## unsupported 6-cation-layer (100) slab cleaved from ferroelectric o-HfO2 (Pca21), c is the polar axis, 1×2 cell, bare, 2 Nd substituting Hf plus 1 missing O per 51 Å² cell, in the film's middle layers
r²SCAN+rVV10 results
remark: not checked against measurements; the doped film is only metastable; the k-mesh can miss a band edge; 4f levels left out
ionization potential (IP) at the face with the higher vacuum level: 7.67 eV
ionization potential (IP) at the face with the lower vacuum level: 6.90 eV
electron affinity referenced to the higher of the slab's two vacuum levels: 4.41 eV
electron affinity χ at the face with the lower vacuum level: 3.65 eV
calculated VBM–CBM gap (counting any surface states): 3.25 eV

## OSG network (SiCOH) of composition Si30C10O55H30 with a third as many CH3 groups as silicon atoms, reaction Si-CH3 + H2S → Si-SH + CH4 of one molecule with one Si-CH3 bond, one site picked for a low-lying product, d(Si–C) = 1.84 Å, attacked Si bound to 3 O + 1 C, leaving C to 3 H + 1 Si, ∠Si–C–X = 110°, 111°, 112°
rev-vdW-DF2 on r²SCAN+rVV10 geometries results
remark: not checked against measurements; the glass is a bond-switching model
pre-reactive complex energy relative to the separated reactants (free molecule and empty glass): -0.47 eV

## h-BN, Mg_B-Vac_N complex, at the measured lattice, charge -1, spin 1/2, about Cs symmetry, nucleus: N with 3 B at 1.44 to 1.45 Å, 3.28 Å from the atom with the most spin, mean of 2 alike
DFT-HSE06 results
principal component of A(¹⁴N) with the smallest absolute value: 1.22 MHz
principal component of A(¹⁴N) with the second-largest magnitude: 1.25 MHz
A(¹⁴N) principal value (largest in magnitude): 2.47 MHz
part of the ¹⁴N hyperfine constant a_iso due to core-electron spin polarization: -0.29 MHz

## polar orthorhombic (Pca21) Hf0.5Zr0.5O2 with Ti on 12.5% of the cation sites, (111) film at +2% biaxial strain, one quasi-random Hf14Zr14Ti4O64 cell, uniform polarization reversal with oxygen crossing the cation planes, through Pbcm
DFT (LDA) results
remark: the same calculation in r2SCAN+rVV10 missed its lab check; real films switch at far lower fields
intrinsic coercive field from max. dE/dP along the path, forward switching: 14.1 MV/cm
intrinsic coercive field from the maximum slope of the switching path, backward: 16.2 MV/cm

## reaction Hf(CH3)2Cp2* → Hf(CH2)(CH3)Cp2* + H* on Hf/N-terminated HfN(100)
r²SCAN+rVV10//rev-vdW-DF2 results
remark: this method puts whole depositions too far uphill; an adsorbed state has a lower form, perhaps behind a barrier
ΔEr (each adsorbed species calculated separately): -0.71 eV

## alpha-quartz SiO2 (P3221, trigonal), Cd_Si center, charge +1, spin 3/2, about C1 symmetry, nucleus: O with 1 Si at 1.67 Å and 1 Cd at 2.36 Å, 2.78 Å from the atom with the most spin, mean of 2 alike
PBEsol on HSE06 geometries results
remark: a lower, rearranged state exists
isotropic hyperfine interaction with the oxygen-17 nucleus: -8.80 MHz
¹⁷O dipolar hyperfine coupling T (A∥ = a_iso + 2T): -32.7 MHz
¹⁷O quadrupolar coupling constant CQ: -9.74 MHz
∫(ρ↑ − ρ↓) dV over the atom's Voronoi cell: 0.677 electrons

## theta-Al2O3, H_i center, spin state with total moment 1 μB for defect charge 0 and 0 μB for defect charge -1
HISS + one-dimensional multiphonon theory with HSE06 coupling results
remark: one charge is never the lowest (negative U); such values missed their lab check badly, and real capture can be far faster
direct nonradiative multiphonon electron capture cross section at room temperature, initial charge state 0: 1.1e-14 cm²

## hydroxylated monoclinic HfO2(-111), with 2.3 terminal OH and 2.3 bridging OH per nm², band of the twist of CH2 bonded to C and Si (mixed with the rock of CH3 bonded to C; the lower in wavenumber of 2 such; one mode per cell) at the reacting site after the step O-H* + Si(nPr)Cl3 → O-Si(nPr)Cl2* + HCl, 1.3 nm² cell
DFT-PBEsol results
remark: such values missed their lab check in r2SCAN+rVV10; the product may have lower forms
ν̃_harm: 975 cm⁻¹

## bixbyite-In2O3(001)/a-Al2O3 heterostructure, O vacancy with added Cl (charge +1; 2.1 Å into the amorphous Al2O3 from the interface; nearest its centre are Cl at 0.0 Å, Al at 2.2 Å and Al at 2.4 Å) in a stack
PBEsol on HSE06 geometries results
remark: atoms' shifts narrowly missed their lab check; one small model of the interface; includes a wider rearrangement of the stack
initial-state Al 2p XPS shift produced by the defect at a single atomic site 2.2 Å from its center: 0.41 eV
initial-state Al 2p XPS shift produced by the defect at a single atomic site 2.4 Å from its center: 0.58 eV
initial-state O 1s XPS shift produced by the defect at a single atomic site 2.6 Å from its center: 0.31 eV
mean defect-induced chemical shift of the oxygen 1s binding energy (initial state, 2 atoms, lower-valued of 2 environments at 2.9 Å from the defect centre): 0.26 eV
change in O 1s binding energy on introducing the defect (initial-state model, 2-atom average for the higher-valued of 2 kinds of site 2.9 Å from the defect centre): 0.38 eV
initial-state Al 2p XPS shift produced by the defect at a single atomic site 2.9 Å from its center: 0.43 eV

## F incorporated interstitially just under the mixed Si–Ti termination of TiSi(210), axes b < c < a, the most weakly bound atom of an adsorbed layer of 5.1 F atoms/nm² (5 per cell), with the others left on the surface, most stable site 2.15 to 4.3 Å deep
r²SCAN+rVV10 on rescaled rev-vdW-DF2 geometries results
remark: the same calculation in rev-vdW-DF2 missed its lab check on pure metals
energy relative to adsorbed F: 2.46 eV

## rutile GeO2 (P42/mnm, tetragonal), Cd_Ge center, charge 0, spin 1, about D2h symmetry, nucleus: Ge with 6 O at 1.87 to 1.89 Å, 3.46 Å from the atom with the most spin, mean of 4 alike
DFT-HSE06 results
remark: the isotropic part lacks core polarization
smallest-magnitude principal value of the ⁷³Ge hyperfine tensor: 2.89 MHz
intermediate-magnitude principal value of the ⁷³Ge hyperfine tensor: 3.11 MHz
⁷³Ge A-tensor eigenvalue of largest magnitude: 3.13 MHz

## Pt (Fm-3m, cubic), (2 2 3) face, miscut from (111), without reconstruction
r²SCAN+rVV10 on rescaled PBEsol geometries results
remark: not checked against measurements
specific surface energy: 2.17 J/m2
measured: Pt (Fm-3m): mean surface energy 2.28 J/m² (polycrystal)

## thermal ALD of CoAl on Al/Co-terminated CoAl(110) from CoCp(CO)2, then AlH3(N(CH3)3), doses: 10 Pa for 2 s then 100 Pa for 10 s, with 5 s purges
a mean-field microkinetic model on RPBE//rev-vdW-DF2 (worse than guessing on published processes) results
remark: this model missed its lab check; the model has no sink for the precursor's carbon, so any that stays limits growth; the cycles deposit an excess of the co-reactant's metal, with solid Al4C3 favoured; the co-reactant alone keeps depositing its own metal
net areal density of Co atoms added per cycle at 200 °C: 0.00 atoms/nm²

## encounter complex in the gas-phase protolytic reaction of PtF6 with HBr yielding PtBrF5 and HF, triplet spin state
ωB97X-D3(BJ) results
entropy difference ΔS vs. free reactants (298 K, 1 bar): -96.5 J/(mol K)
r_F–Br (extra reactant–reactant bond): 2.25 Å
Mayer bond order for the additional inter-reactant F-Br bond: 0.42
Hirshfeld group charge Q of the atoms originating from the first reactant: -0.50 e
excess of spin-up over spin-down electrons on the first reactant's atoms: 1.36

## 4H-SiC (P63mc), Be on Si's site next to P on Si's site, in its lowest form at each charge
DD-r²SCAN results
remark: not checked against measurements
V_rel (q = -1, EF = VBM): -3.4 Å3
relaxation volume ΔV_rel of the -1 charge state, Fermi energy at the conduction band edge: -3.9 Å3
∂E^f/∂ε_biax, (001) plane, tensile ε > 0, q = -1, EF = VBM: 129 meV/%
strain sensitivity of the defect formation energy under [100] uniaxial tensile stress, signed minimum over orientations (q = -1, Fermi level at VBM): 48 meV/%
maximum strain derivative of the defect formation energy over orientations, uniaxial tension along [100], charge state -1, Fermi level at the VBM: 53 meV/%

## TiC (Fm-3m, cubic), N_i center, competing low-energy geometry, N_C plus the kicked-out C in an off-lattice position, N coordination: 6 Ti + 1 C, d(N–nearest ideal C site) = 0.17 Å
r²SCAN+rVV10 on rescaled r²SCAN geometries results
remark: not checked against measurements; the lowest interstitial has a host atom off its site, which may take a high barrier to reach
energy relative to r2SCAN's most stable site (N next to 6 Ti, host C displaced off the lattice sites), without zero-point energy: 0.18 eV